## RhSCl [P2/m]
r²SCAN+rVV10 results
volume: 18.6 Å³/atom

## FeGa2Ge [P42/mnm]
r²SCAN+rVV10 results
formation energy: 0.02 eV/atom

## VReCl6 [P312]
PBE results
magnetisation μ0M in PBE: 0.00 T

## Hg2PBrCl [C2/m]
r2SCAN results
magnetic moment: 0.00 μB/atom